Pd2SnSb (P-6m2), (20-21) face by r²SCAN → E_surf 0.9 J m⁻²
ZrTa5C5 (C2/m), (20-1) surface by r²SCAN → E_surf 2.0 J m⁻²
Li8In3 (R-3m), (10-14) face by r²SCAN → E_surf 0.7 J m⁻²
Ni2Ir (Immm), (011) face by r2SCAN+rVV10 → E_surf 2.8 J m⁻²
ScGe (scandium monogermanide) (Cmcm), (010) face by GGA-PBEsol → E_surf 1.1 J m⁻²
Tc3FeAl4 (Pmma), (001) face by r²SCAN → E_surf 2.0 J m⁻²
Zr5Al3N (P6_3/mcm), (21-30) face by r²SCAN → E_surf 1.9 J m⁻²
Na4SeS (P4/mmm), (100) face by r2SCAN+rVV10 → E_surf 0.4 J m⁻²
Lu6Al2C (P4/mmm), (111) face by r2SCAN+rVV10 → E_surf 1.6 J m⁻²
GaAl2N3 (Cm), (010) surface by r²SCAN → E_surf 2.3 J m⁻²
Rb2InGe4As7 (Pmn2_1), (001) face by r2SCAN+rVV10 → E_surf 0.3 J m⁻²
Bi8In3Nb4MoO28 (P1), (112) face by r²SCAN → E_surf 0.8 J m⁻²